Simulation summary

r2SCANh run on Ca₂O₅S [P2₁/c, No. 14] finished: theoretical E_g = 5.8 eV